Simulation summary

Calculations on FeCoHfSi2 (I-4m2) with hybrid DFT (HSE06) yield a density of states within about 0.4 eV of the Fermi level of 0.286 states/eV per atom.

With v2-sregTM, we obtain for Fe1 Ir2 Pd1 Ti2 Zn2 (P-4m2) a density of states within about 0.4 eV of the Fermi level of 0.291 states/eV per atom.

Calculations on Co1 Fe2 Mn2 (I4/mmm) with HISS yield a density of states within about 0.4 eV of the Fermi level of 0.269 states/eV per atom, a spin polarisation near the Fermi level of -21.77 % and a largest spin moment on one atom of 3.713 μB.

With r²SCAN+rVV10, we obtain for Nb substituting for Mn in MnTe2 (Cmcm) (1 in 8) a density of states within about 0.4 eV of the Fermi level of 0.319 states/eV per atom, a spin polarisation near the Fermi level of -10.51 %, a net spin moment of the cell of 2.735 μB and a largest spin moment on one atom of 3.676 μB.

With HISS, we obtain for Au3 In4 (I-43d) (remark: doubtful) a density of states within about 0.4 eV of the Fermi level of 0.233 states/eV per atom.

With DFT (r2SCAN), we obtain for a neutral As vacancy in SnAs (I4mm) (32-atom cell) a density of states within about 0.4 eV of the Fermi level of 0.299 states/eV per atom.

Calculations on Bi1 Se2 Ti1 (P-6m2) with DFT-PBEsol yield a density of states within about 0.4 eV of the Fermi level of 0.607 states/eV per atom, a spin polarisation near the Fermi level of 2.06 % and a largest spin moment on one atom of 0.183 μB.

Calculations on In substituting for Sn (site 1 of 2) in Pd12AgSn3 (P4/mmm) (1 in 6) with optPBE-vdW yield a density of states within about 0.4 eV of the Fermi level of 0.734 states/eV per atom.